Simulation summary

VMgO3 [Pnma, #62] / r²SCAN / bulk modulus B 117 GPa